First-principles data

monoclinic ZrO₂(-111) hydroxylated to 4.5 bridged OH groups/nm², surface Zr atom (bonded to 6 O, and to N of the adsorbate; 1.3 Å below the adsorbate-free surface's top heavy atom) beside intact adsorbed benzotriazole, at a coverage of 0.75/nm² by HSE06 ΔSCF on r2SCAN+rVV10 geometries (remark: its lab check passed, but had no case like this; its calibration, in a metal, may not carry over; at best metastable, as a reacted form is lower; a bond of the surface opens; less sure for a transition metal in a compound) → core-level Zr 3d5/2 binding energy (from the vacuum level of the adsorbate-free surface, calibrated to one measured line) 186.38 eV